ZrO₂ in the tetragonal P42/nmc structure with In replacing 6.25% of the cations, charge-balanced by vacancies on 1.56% of the O sites, σ = 0, single SQS configuration, Zr₃₀In₂O₆₃ | r²SCAN+rVV10 | mean atomic charge of In from Bader analysis 2.01 e | mean atomic charge of Zr from Bader analysis 2.70 e | mean atomic charge of O from Bader analysis -1.35 e
monoclinic (P21/c) HfO2 with In on 12.5% of the cation sites and Ta on 12.5% of the cation sites, stress-free, one quasi-random Hf24In4Ta4O64 cell | r²SCAN+rVV10 | mean atomic charge of In from Bader analysis 2.03 e | mean atomic charge of Hf from Bader analysis 2.72 e | mean atomic charge of Ta from Bader analysis 3.04 e | mean atomic charge of O from Bader analysis -1.34 e
(In,Nb)-codoped HfO₂ in the non-polar Pbcn phase, with In on 3.12% and Nb on 3.12% of cation sites, σ = 0, single SQS configuration, Hf₃₀InNbO₆₄ | r²SCAN+rVV10 | mean atomic charge of In from Bader analysis 2.04 e | mean atomic charge of Hf from Bader analysis 2.74 e | mean atomic charge of Nb from Bader analysis 2.91 e | mean atomic charge of O from Bader analysis -1.36 e
In-substituted polar orthorhombic Hf₀.₅Zr₀.₅O₂ with In on 12.5% of cation sites and 3.12% of the O sites vacant to compensate it, σ = 0, single SQS configuration, Hf₁₄Zr₁₄In₄O₆₂ | r²SCAN+rVV10 | mean atomic charge of In from Bader analysis 2.00 e | mean atomic charge of Hf from Bader analysis 2.73 e | mean atomic charge of Zr from Bader analysis 2.68 e | mean atomic charge of O from Bader analysis -1.35 e